Simulation summary

Crystal; System; Method; r(Ge–F) (newly formed bond, product) [Å]; r(Ge–H) (newly formed bond, product) [Å]
Ge(110), with one H on each top Ge atom; etch step (*Ge)(*GeH)2Ge(OH) + HF(g) → (*Ge)(*GeH)GeF(OH) + *GeH2 (HF breaking the Ge-Ge chain bond), 1.36 nm² cell; r²SCAN+rVV10; 1.78; 1.53